Within WC, tetragonal Cd2LaN4Ta (space group I-4m2, No. 119) (in the unit cell of Ca2LaTaN4) is found to have a density of states within about 0.2 eV of the Fermi level of 0.051 states/eV per atom. AlPbTe (space group R-3m) (on the lattice of GaPbTe) was studied in DFT-LDA, where its density of states within about 0.2 eV of the Fermi level equals 0.549 states/eV per atom.